Simulation summary

ZrSeTe (space group P3m1, trigonal) by DFT (LDA) => density of states within about 0.2 eV of the Fermi energy 0.265 states/eV per atom, average band velocity magnitude at EF 4.278 10⁵ m/s